## palladium diffusion along the Σ11 (113)[1-10] symmetric tilt grain boundary in face-centered cubic copper
r2SCAN results
remark: this method missed its lab check
energy penalty for substitutional occupancy by Pd relative to its most stable state there: 0.00 eV
relative energy of the substitutional Pd–vacancy pair on Cu sites, referenced to the most stable Pd state there: 0.92 eV